orthorhombic Nb2Hf [Cmmm]
functional: r2SCAN meta-GGA
ρ: 10.39 g/cc
mean NN distance: 2.837 Å
a-axis length: 4.818 Å
length of lattice vector b: 14.46 Å
lattice parameter c: 3.343 Å
average nearest-neighbor distance at the 8-coordinate Hf site: 2.995 Å

La2YScO6 [P1]
functional: DFT (PBEsol)
atomic volume: 15.3 Å^3/atom

AlB3P2Sb2 [Cmm2], at 3 GPa
functional: PET-MAD-S 1.6 (machine-learned potential)
atomic volume: 16.4 Å^3/atom

Mn2Fe3 [Fmmm]
functional: DFT (PBEsol)
remark: without LO-TO splitting
highest Γ-point phonon frequency: 320 cm⁻¹

zinc-blende CdTe [F-43m]
functional: revM11
computed energy gap: 5.43 eV
observed: band gap 1.44 eV (298 K)

tetragonal MgAs2 [I4_122], at 1 GPa
functional: DFT (PBEsol)
remark: without LO-TO splitting
highest Γ-point phonon frequency: 310 cm⁻¹

triclinic InNa2SbI5Br [P1]
functional: DFT (PBEsol)
remark: doubtful
CBM effective mass: 0.45 m_e

cubic ZnCuNiSc [F-43m]
functional: BEEF-vdW
formation enthalpy: -0.33 eV per atom

cubic MgCuAgSc [F-43m]
functional: BEEF-vdW
atomic volume: 18.3 Å^3/atom

NbCo3Al2 [P4/mmm]
functional: HSE06 hybrid DFT
density of states within about 0.4 eV of the Fermi energy: 0.350 states/eV per atom

tetragonal CaCdTe2 [P4/mmm]
functional: vdW-DF3-opt1
atomic volume: 29.4 Å^3/atom

tetragonal titanium orthosilicate [I-4], +2% biaxial strain in the (001) plane
functional: DFT (PBEsol)
lattice strain perpendicular to the (001) planes: -3.043 %

In2HfZn3 [P4/mmm]
functional: DFT (PBEsol)
lowest zone-centre optic mode frequency (negative when imaginary): 51.12 cm⁻¹

monoclinic Al3GaN3P [Cm], +3% biaxial strain in the (010) plane
functional: DFT-LDA
atomic volume: 13.0 Å^3/atom

monoclinic tungsten dioxide [P2_1/c]
functional: DFT (PBEsol)
formation enthalpy: -1.72 eV per atom
observed: formation enthalpy -134 kcal/mol

cubic La4O [Pm-3m], -2.4% biaxial strain in the (110) plane
functional: PET-OMat-S (machine-learned potential)
lowest zone-centre optic mode frequency (negative when imaginary): 69.96 cm⁻¹